First-principles data

[PBEsol ΔSCF on r2SCAN+rVV10 geometries] (2×2)-O/Ru(0001) (0.25 ML, hcp hollow), Ga atom (in C4H10Ga; bonded to 2 C, and to 3 Ru of the surface) of reacted GaEt3 (split into C4H10Ga (on Ru) and C2H5 (on Ru)), coverage 0.99 per nm² (remark: its lab check passed, but had no case like this; its calibration, in a metal, may not carry over; other products may be lower): Ga 2p3/2 BE (vs. EF, one-point calibration to experiment) = 1115.89 eV
[LAK on r2SCAN geometries] a-In-Ga-O (cation ratio In:Ga = 1:1), O atom (bonded to 1 In and 2 Ga; 2.78 Å from the defect) at an O vacancy (charge +2; the missing O was bonded to 1 In and 2 Ga; nearest metals Ga at 1.7 Å, Ga at 1.8 Å, In at 2.1 Å, Ga at 3.0 Å and Ga at 3.2 Å) (remark: such values missed their lab check; a learned potential made the glass): ¹⁷O NMR quadrupolar coupling parameter C_Q = 4.48 MHz
[PBEsol on rescaled r2SCAN geometries] an extra F atom in amorphous Ti37Al27C36, mean over cells, without zero-point energy (remark: not checked against measurements; a cell of the glass isn't fully settled; the glass itself settled at a site, which makes this unsure; a site's energy may be too low, if the glass itself settled; a most stable site has a host atom moved to another place, and a lower one may have been missed; a learned potential made the glass): E_sol (most stable site, per atom, vs. F2 gas) = -3.67 eV
[r2SCAN on r2SCAN+rVV10 geometries] hydroxylated α-Al2O3(0001) surface with 15.3 bridging OH groups per nm², O atom (in Cl3MoO; bonded to Mo) of the adsorbed product of the step O-H* + MoOCl4 → O-MoOCl3* + HCl, coverage 0.73 per nm² (remark: the product may have lower forms): Bader charge on O in the ground state = -0.70 e
[ωB97M-V//ωB97X-D3(BJ)] gas-phase dissociative ionization e⁻ + AsHPh → AsH⁺ + Ph + 2 e⁻ (remark: not checked against measurements): thermochemical threshold Eth(0 K) = 12.53 eV
[CCSD(T) with measured sublimation enthalpies and rev-vdW-DF2's formation energy of the solid] the reaction 1/2 [RhCl(CO)2]2(g) + 1/2 [AlCl3]2(g) + 2 H2(g) → RhAl(s) + 2 CO(g) + 4 HCl(g): 298 K reaction enthalpy = 2.52 eV
[scalar-relativistic PBE0] free pair of neutral oxygen and sulfur atoms, lowest electronic state found, relative to the separate atoms (remark: not checked against measurements): pair interaction energy at an interatomic distance of 0.8 Å = 65.94 eV, pair interaction energy at an interatomic distance of 0.9 Å = 32.72 eV, pair interaction energy at an interatomic distance of 1 Å = 14.07 eV, pair interaction energy at an interatomic distance of 1.1 Å = 3.818 eV, pair interaction energy at an interatomic distance of 1.2 Å = -1.607 eV, pair interaction energy at an interatomic distance of 1.3 Å = -4.261 eV
[PBEsol on r2SCAN geometries] tungsten vacancy defect in the amorphous phase of W2C, mean over sites (remark: not checked against measurements; a learned potential made the glass; sites were chosen for an easy hop of the host's atom): vacancy formation energy relative to bulk W = 1.47 eV
[rev-vdW-DF2//r2SCAN+rVV10] TiN(111), with a full layer of O in the places of the next N, after adsorbing 6.5 F per nm², removal of one surface atom as TiF2(g), 0.93 nm² cell (remark: not checked against measurements; a rebuilt layer, which a real surface needn't reach; an upper bound): ΔE_rem (minimum over sites found, any ligands supplied by the surface) = 5.57 eV
[scalar-relativistic CCSD(T)] free pair of neutral beryllium and osmium atoms, lowest electronic state found, relative to the separate atoms (remark: not checked against measurements; lacks spin-orbit coupling, which matters here): pair interaction energy at an interatomic distance of 0.7 Å = 158.5 eV, pair interaction energy at an interatomic distance of 0.8 Å = 94.54 eV, pair interaction energy at an interatomic distance of 0.9 Å = 57.20 eV, pair interaction energy at an interatomic distance of 1 Å = 35.45 eV, pair interaction energy at an interatomic distance of 1.1 Å = 22.09 eV, pair interaction energy at an interatomic distance of 1.2 Å = 13.75 eV
[harmonic transition-state theory on r2SCAN+rVV10//rev-vdW-DF2] the reaction SiH2N(CH3)2* → N(CH3)2* + SiH2* on Si-terminated CoSi2(111) (remark: the same calculation in rev-vdW-DF2 missed its lab check on barriers): log10(k1/s⁻¹), forward step, T = 200 °C = 5.4, log10(k1/s⁻¹), forward step, T = 300 °C = 6.8, log10(k1/s⁻¹), forward step, T = 400 °C = 7.8, common logarithm of the rate constant of the back reaction in s⁻¹ per site, at 300 °C and unit coverages = 8.2
[r2SCAN+rVV10] β-Si3N4(0001) with 6.0 NH2 and 6.0 NH per nm², etch step (*N)Si(OH)3 + H2O(g) → *NH + Si(OH)4(g) (H2O breaking the last Si-N back bond; once the site has reacted with 2 H2O), 1.50 nm² cell (remark: this method missed its lab check on barriers): E(TS) − E(adsorbed state) = 1.70 eV, transition-state energy vs. reactants at infinite separation = 1.11 eV, ETS − E_products(ads) = 2.43 eV